{"compound": "CaSn2N2", "space_group": "R-3m, no. 166", "method": "r2SCAN+rVV10 shifted to the HSE06 gap", "n⊥c (λ = 589 nm)": 3.55, "refractive index at 589 nm for light polarized along c": 3.02}
{"compound": "C16H12Cl2O2S", "space_group": "P-1", "method": "r2SCAN+rVV10 shifted to the HSE06 gap", "refractive index for 589 nm light polarised at an angle of 18° to the a-axis": 1.61, "principal refractive index at 589 nm (21° from b)": 1.96, "RI at 589 nm (24° from the c axis)": 2.36}
{"compound": "Fe4OF7", "space_group": "Cm, no. 8", "method": "r2SCAN+U shifted to the HSE06 gap", "refractive index for 589 nm light polarised at an angle of 45° to the a-axis": 1.65, "refractive index at 589 nm for light polarized along b": 1.84, "RI at 589 nm (20° from the c axis)": 1.90}
{"compound": "Bi2MnS4", "space_group": "C2/m", "method": "r2SCAN shifted to the HSE06 gap", "refractive index at 589 nm normal to the ab plane": 3.44, "refractive index for 589 nm light polarised at an angle of 4° to the a-axis": 3.60, "principal refractive index at 589 nm (4° from b)": 3.70}
{"compound": "Sr8As3PBr4", "space_group": "R-3m, no. 166", "method": "r2SCAN+rVV10 shifted to the HSE06 gap", "n⊥c (λ = 589 nm)": 2.68, "refractive index at 589 nm for light polarized along c": 2.53}
{"compound": "NiPd2F8", "space_group": "C2/m", "method": "r2SCAN+U shifted to the HSE06 gap", "refractive index at 589 nm nearly normal to the bc plane": 2.05, "principal refractive index at 589 nm (4° from b)": 2.08, "refractive index at 589 nm for light polarized along c": 2.95}
{"compound": "Ba2VBr6", "space_group": "P21/c, no. 14", "method": "r2SCAN+U+rVV10 shifted to the HSE06 gap", "refractive index for 589 nm light polarised at an angle of 23° to the a-axis": 1.89, "refractive index at 589 nm for light polarized along b": 1.91, "RI at 589 nm (56° from the c axis)": 1.91}
{"compound": "CaC2S2O6F6", "space_group": "R-3, no. 148", "method": "r2SCAN+rVV10 shifted to the HSE06 gap", "n⊥c (λ = 589 nm)": 1.49, "refractive index at 589 nm for light polarized along c": 1.45}